Simulation summary

## SiH2I(ads) → SiHI(ads) + H(ads) on Si-terminated CoSi2(111)
rev-vdW-DF2 results
remark: not checked against measurements
ΔrE for separately adsorbed species: -0.29 eV

## reaction Al(CH3CH(CH3)O)(C2H5)2* → Al(CH3CH(CH3)O)(C2H5)* + C2H5* on Al-terminated γ-TiAl(110)
optB88-vdW//rev-vdW-DF2 results
remark: this method puts whole depositions too far uphill
ΔrE for separately adsorbed species: -0.05 eV

## the reaction Ir(EtCp)(chd)* + O* → Ir(cyclo[C(CHCH3)CHCHCHCH])(chd)* + OH* on Ir(211), chd: 1,3-cyclohexadiene
RPBE//rev-vdW-DF2 results
remark: this method puts whole depositions too far uphill
ΔrE for separately adsorbed species: -0.82 eV

## amorphous InGaZnO4 surface with an OH density of 6.9 nm⁻², etch step *In + *OH + HF(g) + NH3(g) → *In-F + H2O(g) + NH3(g) (HF turning OH into H2O, with NH3 as the proton's relay, with its F going to In), 1.16 nm² cell
RPBE//r²SCAN+rVV10 results
remark: not checked against measurements; one patch of a glass that a learned potential made; other bonds change too; the surface is metastable, as it has a lower form
ΔE_rxn (separated reactants → separated products): -0.24 eV

## Al(N(CH3)2)2Cl* → Al(N(CH3)2)2* + Cl* on the Al-terminated RuAl(100) surface
r²SCAN+rVV10//rev-vdW-DF2 results
remark: this method puts whole depositions too far uphill
ΔrE for separately adsorbed species: 0.76 eV

## reaction Ru(EtCp)* + H* → Ru* + EtCpH* on Ru(10-15), EtCpH: 1-ethylcyclopentadiene
optB88-vdW//rev-vdW-DF2 results
remark: this method puts whole depositions too far uphill
ΔrE for separately adsorbed species: 0.71 eV

## SiClF3(ads) → SiF3(ads) + Cl(ads) on Si-terminated TaSi2(10-12)
RPBE//rev-vdW-DF2 results
remark: not checked against measurements
ΔrE for separately adsorbed species: -0.47 eV

## amorphous Al2O3, reaction Al-O + NH3 → Al-NH2 + H-O of one molecule with one Al-O bond, lowest found in a search over such bonds
r²SCAN+rVV10 results
remark: this method missed its lab check on reaction energies; a learned potential made the glass; the search is unsure in glasses with a metal; the attacked bond doesn't fully break
reaction energy relative to the gas-phase molecule and the pristine glass (negative = exothermic): -0.24 eV

## clean Cu(111) surface, reaction HfCp(NMe2)3 → C11H22HfN3* + H* (by C-H scission; HfCp(NMe2)3 = (cyclopentadienyl)tris(dimethylamido)hafnium) at a full inhibitor layer of 1,3-dimethylimidazol-2-ylidene (bound by IMe → C5H7N2* + ½ H2; 3.4 per nm²), less one molecule per cell,, 1.48 nm² cell
r²SCAN+rVV10 results
remark: not checked against measurements; a product has no bond to the surface, and might desorb; the inhibitors move aside, over an unknown barrier
reaction energy to the adsorbed products, relative to the separated reactants: 0.24 eV

## amorphous SiOCN network in which 11% of the atoms are hydrogen (simulation cell Si40O40N18C10H14), reaction Si-C + HF → Si-F + H-C of one molecule with one Si-C bond, at one 1.88 Å bond picked as typical, with the attacked Si bonded to 2 O, 1 N and 1 C, and the leaving C to 2 H and 2 Si at angles of 106°, 106° and 129° to the bond
r²SCAN+rVV10 results
remark: this method missed its lab check on reaction energies; the glass is a bond-switching model
reaction energy relative to the gas-phase molecule and the pristine glass (negative = exothermic): -0.47 eV

## SiFN(CH3)2(a) → SiN(CH3)2(a) + F(a) on NiSi(111)-Ni/Si
optB88-vdW//rev-vdW-DF2 results
remark: not checked against measurements; the surface itself rearranges
ΔrE for separately adsorbed species: -0.16 eV

## loss of one H atom from adsorbed CH3NH2 to the surface, forming CH2NH2* and H*, on Si-terminated TiSi2 (C54) (111)
RPBE//rev-vdW-DF2 results
remark: not checked against measurements
ΔrE for separately adsorbed species: 0.33 eV

## SiHN(CH3)2(ads) → SiN(CH3)2(ads) + H(ads) on Si-terminated Mo5Si3(110)
RPBE//rev-vdW-DF2 results
remark: not checked against measurements
ΔrE for separately adsorbed species: -0.40 eV

## the reaction SiHF* → SiF* + H* on W(110)
optB88-vdW//rev-vdW-DF2 results
remark: not checked against measurements
ΔrE for separately adsorbed species: -0.45 eV

## chlorine loss from adsorbed SiCl3 (SiCl3* → SiCl2* + Cl*) on the Mo/Si-terminated (110) slab of tetragonal MoSi2
r²SCAN+rVV10//rev-vdW-DF2 results
remark: not checked against measurements
ΔrE for separately adsorbed species: -0.11 eV

## hydroxylated m-ZrO2(-111) surface (4.5 bridging OH/nm²), reaction OH* + BuPO3H2 → O2P(OH)Bu* + H2O (BuPO3H2 = butylphosphonic acid), 1.33 nm² cell
optB88-vdW//r²SCAN+rVV10 results
remark: not checked against measurements
reaction energy to the adsorbed products, relative to the separated reactants: -2.79 eV
ΔE_rxn (separated reactants → separated products): -1.53 eV
desorption energy E_des of the gas-phase product: 1.26 eV

## a-SiC:H with 42 at.% H (modeled as Si40C44H60), reaction Si-Si + HCl → Si-Cl + H-Si of one molecule with one Si-Si bond, mean over 3 typical bonds
r²SCAN+rVV10 results
remark: this method missed its lab check on reaction energies; the glass is a bond-switching model; many such bonds gave no path
reaction energy relative to the gas-phase molecule and the pristine glass (negative = exothermic): 0.10 eV

## the reaction C2H5* → C2H4* + H* on Si-terminated PtSi(011) (axes b < a < c)
optB88-vdW//rev-vdW-DF2 results
remark: not checked against measurements
ΔrE for separately adsorbed species: -0.10 eV

## H/Si(001)-(2×1) with one subsurface Sb atom under the active site, reaction H* + H* → H2(g) (recombinative desorption) at the two atoms of one dimer (Si-H and Si-H), 2.36 nm² cell
rev-vdW-DF2//r²SCAN+rVV10 results
remark: not checked against measurements
reaction energy to the separated products: 1.10 eV
energy of reaction to the adsorbed products (desorption not included): 1.07 eV
desorption energy E_des (gaseous product): 0.03 eV

## clean Mo(110) surface, reaction Mo(NMe2)4 → C8H23MoN4* + H* (by C-H scission; Mo(NMe2)4 = tetrakis(dimethylamido)molybdenum) at a full inhibitor layer of butanethiol (bound by BuSH → C4H9S* + ½ H2; 5.9 per nm²), less one molecule per cell,, 1.54 nm² cell
r²SCAN+rVV10 results
remark: not checked against measurements; a product has no bond to the surface, and might desorb
reaction energy to the adsorbed products, relative to the separated reactants: 0.51 eV

## amorphous TiO2 surface with an OH density of 4.1 nm⁻², reaction O-H* + MoO2Br2 → O-MoO2Br* + HBr, 1.46 nm² cell
HSE06-D3(BJ)//r²SCAN+rVV10 results
remark: not checked against measurements; one patch of a glass that a learned potential made
reaction energy to the adsorbed products, relative to the separated reactants: -1.26 eV
ΔE_rxn (separated reactants → separated products): -0.76 eV
desorption energy E_des of the gas-phase product: 0.51 eV

## reaction Ni(Me-amd)* + H* → Ni* + HMe-amd* on Al/Ni-terminated NiAl(110), HMe-amd: N,N'-dimethylacetamidine, Me-amd: N,N'-dimethylacetamidinate
r²SCAN+rVV10//rev-vdW-DF2 results
remark: this method puts whole depositions too far uphill
ΔrE for separately adsorbed species: 0.64 eV

## dimer-reconstructed Si(100)-(2×1) surface with each dimer atom capped by one F, etch step (*Si)2SiF2 + H(g) → (*Si)SiHF2 + *Si• (H• breaking the Si-Si back bond; once the site has reacted with 1 F2), 1.18 nm² cell
rev-vdW-DF2//r²SCAN+rVV10 results
remark: not checked against measurements; its electronic state is in doubt
energy of reaction at the most stable site found, referenced to the separated reactants: -1.46 eV

## breakup of surface-bound O2 into 2 adsorbed O on Mo3Si(110) terminated by Si
optB88-vdW//rev-vdW-DF2 results
remark: not checked against measurements
ΔrE for separately adsorbed species: -3.71 eV

## amorphous SiO2 with 4.1 OH per nm², reaction O-H* + BuCCH → O-(BuCCH·H)* (BuCCH = 1-hexyne), 1.45 nm² cell
rev-vdW-DF2//r²SCAN+rVV10 results
remark: not checked against measurements; one patch of a glass that a learned potential made; the slab has a lower form
E(adsorbed products) − E(separated reactants), with the surface annealed: -1.63 eV

## reaction Ti(N(CH3)2)* + H* → Ti* + HN(CH3)2* on N/Ti-terminated TiN(100)
RPBE//rev-vdW-DF2 results
remark: this method puts whole depositions too far uphill
ΔrE for separately adsorbed species: 0.56 eV

## hydroxylated bixbyite Y2O3(111), with 3.1 bridging OH per nm², reaction OH* + MeSO3H → O3SMe* + H2O (surface group's replacement), 1.94 nm² cell
RPBE//r²SCAN+rVV10 results
remark: not checked against measurements
reaction energy at the most stable site found, from separated reactants to separated products: -1.23 eV

## surface reaction CH2CHCH2(ads) + O(ads) → CH2CHCH(ads) + OH(ads) on Rh(111)
optB88-vdW//rev-vdW-DF2 results
remark: not checked against measurements
ΔrE for separately adsorbed species: 0.43 eV

## the reaction CH3CH2CH2C* → CH3CH2CHC* + H* on Co(0001)
optB88-vdW//rev-vdW-DF2 results
remark: not checked against measurements
ΔrE for separately adsorbed species: 0.05 eV

## Ir(CH2CHCH2)2(CH2CHCH)* decomposition to Ir(CH2CHCH2)2* + CH2CHCH* on an Si-terminated IrSi(011) slab with axes labelled so that b < a < c
rev-vdW-DF2 results
remark: this method puts whole depositions too far uphill
ΔrE for separately adsorbed species: -0.68 eV

## otherwise H-passivated Si(001)-2×1 surface with non-rebonded SB steps, reaction Cl* + H* → HCl(g) (recombinative desorption) at two neighbouring atoms of a step's edge (Ge-Cl and Ge-H), 4.73 nm² cell
HSE06-D3(BJ)//r²SCAN+rVV10 results
remark: not checked against measurements; a state with two lone dangling bonds may have a lower, spin-polarized form; its electronic state is in doubt
reaction energy to the separated products: 2.44 eV
desorption energy E_des (gaseous product): 0.30 eV

## otherwise clean GaN(11-20), reaction C2H5* + H* → C2H6(g) (recombinative desorption) at two bonded surface atoms (Ga-C2H5 and N-H), 1.14 nm² cell
ωB97M-V//r²SCAN+rVV10 results
remark: not checked against measurements
reaction energy to the separated products: 1.02 eV
energy of reaction to the adsorbed products (desorption not included): 0.61 eV
desorption energy E_des (gaseous product): 0.41 eV